[RPBE on r2SCAN geometries] Pd2Si (P-62m), dissolved Ge, rich limits set by the pure elements or spontaneous vacancies, ignoring other compounds (remark: the same calculation in r2SCAN missed its lab check; this route is in doubt): equilibrium activation energy of diffusion by Pd vacancies, from its most stable site (Pd-rich) = 5.33 eV, equilibrium activation energy of diffusion by Pd vacancies, from its most stable site (Si-rich) = 1.48 eV